Simulation summary

r2SCAN+rVV10 gives one Se atom on free-standing pristine monolayer 1H-WS2 (where it lands) (remark: within the noise) a wavenumber of the guest's 2nd highest vibration in the harmonic approximation (sheet immobilised) of 65 cm⁻¹ and a harmonic frequency of the adsorbate's 3rd highest mode (substrate held fixed) of 62 cm⁻¹. r2SCAN+rVV10 predicts that one S guest atom on free-standing monolayer 1H-WSe2 with a top-and-bottom pair of V_Se (closest possible) (at the point of landing) has a frozen-sheet ν̃_harm of the highest guest mode of 379 cm⁻¹, a wavenumber of the guest's 2nd highest vibration in the harmonic approximation (sheet immobilised) of 340 cm⁻¹ and a harmonic frequency of the adsorbate's 3rd highest mode (substrate held fixed) of 329 cm⁻¹. r2SCAN+rVV10 gives one chlorine atom on free-standing single-layer hexagonal BN containing a single nitrogen vacancy (landing site on approach from the upper side, the relaxed defect's two faces being inequivalent) a frozen-sheet ν̃_harm of the highest guest mode of 361 cm⁻¹, a wavenumber of the guest's 2nd highest vibration in the harmonic approximation (sheet immobilised) of 155 cm⁻¹ and a harmonic frequency of the adsorbate's 3rd highest mode (substrate held fixed) of 119 cm⁻¹. r2SCAN+rVV10 predicts that one Si atom on free-standing graphene with a single C vacancy whose 3 rim atoms are replaced by N (at the transition state for permeation) has a frozen-sheet ν̃_harm of the highest guest mode of 842 cm⁻¹, a wavenumber of the guest's 2nd highest vibration in the harmonic approximation (sheet immobilised) of 840 cm⁻¹ and a harmonic wavenumber of the guest with the sheet held still, 3rd highest mode, negative if imaginary of -116 cm⁻¹. r2SCAN+rVV10 gives one H atom on free-standing monolayer h-BN with a six-atom hole (one ring) whose 6 rim atoms each carry one H (where it lands) a frozen-sheet ν̃_harm of the highest guest mode of 1949 cm⁻¹, a wavenumber of the guest's 2nd highest vibration in the harmonic approximation (sheet immobilised) of 911 cm⁻¹ and a harmonic frequency of the adsorbate's 3rd highest mode (substrate held fixed) of 635 cm⁻¹. r2SCAN+rVV10 predicts that a single NH3 molecule on free-standing monolayer hexagonal BN with a four-ring, pyrene-like nanopore of 16 missing atoms, rimmed by 10 atoms each with one H (at the permeation transition state, relaxed defect with two inequivalent sides, one labeled upper) has a frozen-sheet ν̃_harm of the highest guest mode of 3571 cm⁻¹, a wavenumber of the guest's 2nd highest vibration in the harmonic approximation (sheet immobilised) of 3563 cm⁻¹, a harmonic frequency of the adsorbate's 3rd highest mode (substrate held fixed) of 3449 cm⁻¹, a 4th highest harmonic vibrational frequency of the guest with the sheet fixed of 1652 cm⁻¹, a 5th highest harmonic vibrational frequency of the guest with the sheet fixed of 1647 cm⁻¹ and a 6th highest harmonic vibrational frequency of the guest with the sheet fixed of 1082 cm⁻¹. r2SCAN+rVV10 predicts that a single H2S molecule on a suspended graphene membrane with one hydrogen-passivated pore (ten atoms of two fused rings removed, 8 edge sites, one H per site) (at the transition state for permeation) (remark: a lower path may be missing; within the noise) has a 8th highest harmonic vibrational frequency of the guest with the sheet fixed of 97 cm⁻¹ and a ν‡ along the reaction coordinate (sheet held fixed) of 76 cm⁻¹.